- free-standing (011) slab of monoclinic (P21/c) HfO2 with 8 cation layers, HF uptake: 1 per 37 Å² per face: LDA on r2SCAN+rVV10 geometries (remark: not checked against measurements; sensitive to the arrangement of H) magnitude of the vacuum-level step across the film 0.00 eV
- a free-standing (100) film of 4 cation layers cut from polar orthorhombic (Pca21) ZrO2, polar axis c, with 2 H2O taken up on each face per 26 Å² cell: PBEsol on r2SCAN+rVV10 geometries (remark: not checked against measurements; sensitive to the arrangement of H) magnitude of the vacuum-level step across the film 0.00 eV
- free-standing (111) slab of monoclinic (P21/c) Hf0.5Zr0.5O2 with 5 cation layers, Hf and Zr on alternating planes, each surface covered with 4 HF per 49 Å² cell: LDA on r2SCAN+rVV10 geometries (remark: not checked against measurements; sensitive to the arrangement of H) magnitude of the vacuum-level step across the film 0.05 eV